1. amorphous In-Ga-O with In:Ga = 3:1, In atom (bonded to 7 O at 2.12 to 2.37 Å), pristine, quenched model 5: LAK on r²SCAN geometries (remark: such values missed their lab check, which had only other elements; a learned potential made the glass) quadrupole coupling C_Q of ¹¹⁵In 189 MHz